DFT results

When the band of the Si-H stretch of SiH bonded to three Si (one mode per cell) at the reacting site before the step H* + H* → H2(g) (at neighbouring atoms of two dimers in one row (Si-H and Sn-H)) on H-passivated Si(001)-2×1 (slab model with a cell area of 2.4 nm²) is calculated with PBEsol, the average bond length for the stretching mode is 1.506 angstrom.
When the band of the symmetric C-H stretch of CH3 bonded to Si (3 modes per cell) at the reacting site after the step Hf-O-H* + SiMe3(NMe2) → Hf-O-SiMe3* + HNMe2 (earlier: HfCl4 binds at O-H and loses Cl as HCl, then H2O replaces the grafted group's Cl with OH, releasing HCl (three times)) on hydroxylated α-cristobalite SiO₂(101) (single silanols, 4.9 OH/nm²) (slab model with a cell area of 1.6 nm²) is calculated with r2SCAN+rVV10 (remark: the product may have lower forms), the average bond length for the stretching mode is 1.095 angstrom and the Cartesian harmonic force constant k coupling the two atoms along their bond is 30.0 eV/Å².
When the band of the O-H stretch of hydrogen-bonded OH bonded to Ga and In (one mode per cell) at the reacting site after the step O-H* + O-SiH2(NEt2)* → (O)2SiH2* + HNEt2 (earlier: SiH2(NEt2)2 binds at O-H and loses NEt2 as HNEt2) on amorphous InGaZnO₄ slab bearing 6.9 OH per square nanometer of surface (slab model with a cell area of 1.2 nm²) is calculated with r2SCAN+rVV10 (remark: one small patch, and a learned potential made the glass; the product may have lower forms), the average bond length for the stretching mode is 0.985 angstrom, the Cartesian harmonic force constant k coupling the two atoms along their bond is 38.9 eV/Å² and the H-bond length d(H···O) is 1.78 angstrom.
When the band of the symmetric Ru-C stretch of CH3 bonded to three Ru (one mode per cell) at the reacting site after the step OMe* → O* + CH3* (earlier: OMe is adsorbed alone) on bare (0001)-oriented Ru (slab model with a cell area of 1.0 nm²) is calculated with rev-vdW-DF2 (remark: the product may have lower forms), the average bond length for the stretching mode is 2.290 angstrom.
When the band of the Si-O stretch of O bonded to Mo and Si (mixed with the Mo-O stretch of O bonded to Mo and Si; bend of GeH bonded to three Si; one mode per cell) at the reacting site after the step O-H* + MoO2Cl2 → O-MoO2Cl* + HCl on Si₀.₅Ge₀.₅(100), with OH on each dimer's Si and H on its Ge, on alternate sides of the row (slab model with a cell area of 1.2 nm²) is calculated with rev-vdW-DF2 (remark: one random arrangement of the alloy; the product may have lower forms), the average bond length for the stretching mode is 1.711 angstrom.
We ran rev-vdW-DF2 on the band of the C-H stretch of CH3 bonded to C (the lower in wavenumber of 2 such; one mode per cell) at the reacting site before the step Et* + H* → C2H6 (earlier: C2H6 dissociates at a bond to H) on bare (111)-oriented Rh (slab model with a cell area of 1.0 nm²) and found that its average bond length for the stretching mode is 1.122 angstrom.
We ran rev-vdW-DF2 on the band of the N-C stretch of CH2 bonded to C and N (mixed with the N-C stretch of CH3 bonded to N; the higher in wavenumber of 2 such; one mode per cell) at the reacting site before the step N-Hf(NH2)(NEtMe)2* + NH3 → N-Hf(NH2)2(NEtMe)* + HNEtMe (earlier: Hf(NEtMe)4 binds at N-H and loses NEtMe as HNEtMe, then NH3 replaces the grafted group's NEtMe with NH2, releasing HNEtMe) on β-Si₃N₄(0001) with 6.0 NH₂/nm² and 6.0 NH/nm² (slab model with a cell area of 1.5 nm²) and found that its average bond length for the stretching mode is 1.458 angstrom.
We ran rev-vdW-DF2 on the band of the symmetric Si-Cl stretch of Cl bonded to Si (mixed with the Si-Cl stretch of Cl bonded to Hf and Si; one mode per cell) at the reacting site after the step SiCl4 → SiCl3* + Cl* on bare monoclinic HfO2(-111) (1.3 nm² cell) (remark: the product may have lower forms) and found that its average bond length for the stretching mode is 2.038 angstrom.
When the band of the symmetric C-H stretch of CH3 bonded to Si (one mode per cell) at the reacting site before the step F* + SiMe3* → SiMe3F (earlier: SiMe3F dissociates at its bond to F) on bare (110)-oriented Mo (slab model with a cell area of 1.1 nm²) is calculated with r2SCAN+rVV10, the average bond length for the stretching mode is 1.095 angstrom and the Cartesian harmonic force constant k coupling the two atoms along their bond is 29.8 eV/Å².